Computed values

According to r2SCAN, Sc7Ga(AsO4)8 [P-4m2] has a formation energy of -2.34 eV per atom.

At the HSEsol level, MgHgTe2 [R3m] shows a formation energy of -0.63 eV per atom.

At the r2SCAN+U level, CdNi₁₂O₆(OH)₁₀F₄ [C2/m] shows a formation energy of -1.35 eV per atom.

According to r2SCAN, Zn2PI [I-42d] has a formation energy of -0.46 eV per atom.